Calculated properties

compound, space group, system, theory, remark, result
tungstenite (WS2), No. 194, "Te on the S site, chemical potentials referenced to the elemental phases", rev-vdW-DF2 with HSE06 band edges, not converged with the cell's size; not checked against measurements, formation energy (EF = Eg/2) 1.46 eV; q minimizing the formation energy E_f(q) at EF = Eg/2 above the VBM 0.00 e
aqueous-phase [RuF(OH)2(H2O)3]+, -, "octahedral coordination, spin triplet", ωB97M-V/SMD//B3LYP-D4 with no outer waters, -, HOMO eigenvalue -10.330 eV; lowest unoccupied MO energy (orbital may be spatially diffuse) -1.616 eV; ΔG_solv (implicit solvent) -395.3 kJ/mol; dipole moment μ about the centre of mass 12.71 D
"4H-SiC:Al (P63mc, [Al] = 1.3×10²¹ cm⁻³, 2.78% of C sites)", -, "periodically repeated neutral dopants, k site coordinated by 4 Si, r2SCAN lattice constants of the pristine host, site symmetry 3m, no SOC", LAK on r²SCAN geometries, "not checked against measurements; another form is close in energy, and other methods may prefer it", calculated mean energy of the lowest minority-spin impurity band in the gap (above the valence band edge) 1.11 eV; calculated bottom of the lowest minority-spin impurity band in the gap (above the valence band edge) 0.95 eV; calculated top of the lowest minority-spin impurity band in the gap (above the valence band edge) 1.29 eV; filling fraction of the lowest-lying minority-spin impurity band within the gap 100 %; share on Al of the lowest minority-spin impurity band in the gap 22 %; fraction of the lowest minority-spin in-gap impurity band localized on the neighbors of Al 34 %
"H_i defect in amorphous In-Ga-Zn oxide, cation ratio In:Ga:Zn = 1:4:1", -, site average, HSE06 (relaxed in HSE06) + transition-state theory with r²SCAN prefactors, a learned potential made the glass; not checked against measurements; in r2SCAN it would probably ionise first at some sites; a larger cell would probably lower r2SCAN's barrier at some sites, "base-10 logarithm of the transition-state-theory rate (per second) for metal-bound H to hydroxyl conversion over the lowest barrier, q = -1, 100 °C -2.0; base-10 logarithm of the transition-state-theory rate (per second) for metal-bound H to hydroxyl conversion over the lowest barrier, q = -1, 250 °C 2.4; base-10 logarithm of the transition-state-theory rate (per second) for metal-bound H to hydroxyl conversion over the lowest barrier, q = -1, 400 °C 4.9"
bare Co(0001), -, "surface Co atom (bonded to 9 Co, and to Cl of the adsorbate; 0.1 Å above the adsorbate-free surface's top heavy atom; one of 6 alike) beside intact adsorbed MoCl5, coverage 1.19 per nm²", PBEsol ΔSCF on r²SCAN+rVV10 geometries, "its lab check passed, but had no case like this; at best metastable, as a reacted form is lower; about the mean of a spin-split line", ΔBE(Co 2p3/2) vs. the substrate peak -0.24 eV
β-Ga2O3, C2/m, "Tc on Ga's site, in its lowest form at each charge", r²SCAN, not checked against measurements, "relaxation volume (charge state +2, electron reservoir at the VBM) 3.3 Å³; Ω_rel for q = +2 with EF at the conduction-band minimum 17.8 Å³"
ZrN, No. 225, decohesion between adjacent (100) planes, r²SCAN, this method missed its lab check; leaves out plastic flow and lattice trapping, mode I Griffith fracture toughness 1.17 MPa m^0.5
"hydroxylated α-Al2O3(0001), with 15.3 bridging OH per nm²", -, "C atom (in C3H8AlO2; bonded to 3 H and C; one of 2 alike) of the adsorbed product of the step O-AlMe(OiPr)* + H2O → O-Al(OH)(OiPr)* + CH4 (earlier: AlMe2(OiPr) monomer binds at O-H and loses Me as CH4), coverage 0.73 per nm²", HSE06 ΔSCF on r²SCAN+rVV10 geometries, not checked against measurements; the product may have lower forms, C 1s binding energy shift relative to C bonded to 3 H and C in gas-phase AlMe2(OiPr) -1.26 eV